an optimally tuned hybrid (PBE-based, with a spin-orbit correction) run on PtSnS in P213 finished: computed difference between the minimum direct gap and the fundamental gap with the optimally tuned hybrid functional = 0.31 eV